[r2SCAN] MoP2 (#140): enthalpy of formation = -0.28 eV/atom
[r2SCAN] NiBaS2 (#129): enthalpy of formation = -1.44 eV/atom